Computed values

MnTiO3(01-12) (R-3)/AlGa3N4(010) (Cm) [wurtzite (11-20)] junction | r2SCAN+rVV10 | interfacial work of separation: 2.75 J m-2 | shortest interfacial contact distance: 1.83 Å | interface dipole: -0.41 eV